SiO₂(101) (α-cristobalite, 4.9 single silanols/nm²), band of the skeletal bend at C bonded to three C and Ru (mixed with the symmetric Ru-C stretch of C bonded to three C and Ru; C-C stretch of CH3 bonded to C; the 2nd highest in wavenumber of 4 such; one mode per cell) at the reacting site after the step O-H* + Ru(EtCp)(dmpd) → O-Ru(dmpd)* + EtCpH (dmpd = 2,4-dimethylpentadienyl), lateral cell size 1.6 nm² | r2SCAN+rVV10 (remark: such values missed their lab check in r2SCAN+rVV10; the product may have lower forms) | harmonic vibrational wavenumber ν̃: 616 cm⁻¹ | harmonic wavenumber with deuterium substituted for hydrogen: 551 cm⁻¹